Computed values

Crystal, Symmetry, Method, Result
ZnSn2Bi, R3m, r²SCAN+rVV10, electronic density of states at the Fermi level N(EF) 0.37 per eV per atom
RbK2In3Br6, No. 12, r²SCAN+rVV10, hole effective mass along the b axis 4.6 m_e; hole band mass in a direction inclined at 5° to [001] 6.7 m_e; hole effective mass mh* at 5° from the (100) normal 28 m_e